First-principles data

Q: What does r2SCAN+rVV10 give for rhombohedral C12H30IN6NaO6 (space group R-3)?
A: The minimum O–H interatomic distance is 1.01 angstrom, the minimum N–H interatomic distance is 1.02 angstrom, the minimum C–H interatomic distance is 1.10 angstrom, the minimum Na–O interatomic distance is 2.37 angstrom and the minimum H–I interatomic distance is 2.94 angstrom.

Task: estimate the r2SCAN+rVV10 result for monoclinic PbAlCl5 (space group C2/c).
Answer: effective mass of electrons 0.94 mₑ

Q: What does DFT (r2SCAN) give for tetragonal YZn4 (space group I4/mmm)?
A: The ħω_p (intraband, unscreened) is 6.54 eV, the minimum unscreened plasma energy over polarizations is 6.47 eV, the lowest plasmon excitation energy is 13.03 eV, the plasmonic quality factor −ε1/ε2 at 633 nm is 1.0, the opaque-surface solar absorptance α_sol is 32 % and the T_lum (film thickness 10 nm) is 46 %.

Task: estimate the DFT (r2SCAN) result for tetragonal LaTiSi (space group P4/nmm).
Answer: ΔEf -0.65 eV atom⁻¹

Q: What does DFT (r2SCAN) give for Zr3Cu2Ga4 (space group C2/m)?
A: The mean ε2 over 800–2500 nm (interband only, no Drude term) is 29.

Task: estimate the DFT (r2SCAN) result for monoclinic NdCuS2 (space group P21/c) (remark: 4f levels left out).
Answer: calculated band gap 1.38 eV

Task: estimate the DFT (r2SCAN) result for cubic ScMgNiGa (space group F-43m).
Answer: ΔEf -0.38 eV atom⁻¹

Task: estimate the DFT (r2SCAN) result for NaBaP3O6N3H3 (space group C2/m).
Answer: number of electrons in occupied 2p states per N atom 4.5, N 2p-band center vs. VBM (occupied states) -4.50 eV, number of electrons in occupied 1s states per H atom 0.4 and H 1s-band center vs. VBM (occupied states) -7.28 eV

Task: estimate the DFT (r2SCAN) result for double perovskite Sr2CaReO6.
Answer: abs(CQ) for Ca 0.906 MHz, highest Ca NQR frequency 0.187 MHz, EFG tensor eigenvalue Vzz for Re 18.9 ×10²¹ V/m², Re-site field-gradient asymmetry parameter 0.58, abs(CQ) for Re 888 MHz and highest Re NQR frequency 252 MHz

Task: estimate the r2SCAN+U result for triclinic Bi2V3(PO4)6 (space group P1).
Answer: K0 68 GPa

Task: estimate the DFT (r2SCAN) result for tetragonal CaCu2SiS4 (space group I-42m).
Answer: mean atomic volume 19.6 A^3/atom

Task: estimate the r2SCAN+U result for graftonite-type manganese(II) phosphate.
Answer: number of electrons in occupied 3d states per Mn atom 5.2, Mn 3d-band center vs. VBM (occupied states) -2.57 eV, number of electrons in occupied 3p states per P atom 1.0, P 3p-band center vs. VBM (occupied states) -6.51 eV, number of electrons in occupied 2p states per O atom 5.1 and O 2p-band center vs. VBM (occupied states) -4.29 eV

Q: What does DFT (r2SCAN) give for orthorhombic Ba2CaWN4 (space group Pbca)?
A: The calculated minimum direct band gap with spin-orbit coupling is 2.81 eV.

Task: estimate the DFT (r2SCAN) result for tetragonal Ba2MgPd3Sn4 (space group P-4m2).
Answer: hyperbolic spectral bandwidth Δ(ħω) 0.00 eV and mean ε2 over 800–2500 nm (interband only, no Drude term) 29

Q: What does r2SCAN+rVV10 give for triclinic SbBO3 (space group P-1)?
A: The hole effective mass along a direction 15° from [1−11] is 0.51 mₑ, the hole effective mass along a direction 23° from [110] is 1.2 mₑ and the hole effective mass along a direction 15° from [011] is 2.2 mₑ.

Q: What does r2SCAN+U give for CoFeCrO4 (space group P4122)?
A: The magnetization M is 0.29 Bohr magnetons per atom.
Measurements on CoFeCrO4 (spinel, Fd-3m) find a saturation moment per atom of 0.143 μB.